First-principles data

hydroxylated α-cristobalite SiO2(101) (single silanols, 4.9 OH/nm²), adsorbed product of the step Hf-O-H* + LaCp3 → Hf-O-La(C5H5)2* + CpH (earlier: HfCl4 binds at O-H and loses Cl as HCl, then H2O replaces the grafted group's Cl with OH, releasing HCl (three times)), surface concentration Γ = 0.61 nm⁻²
functional: r²SCAN on r²SCAN+rVV10 geometries
remark: the product may have lower forms
shift of the vacuum level by the adsorbate (relative to the adsorbate-free surface): -0.55 eV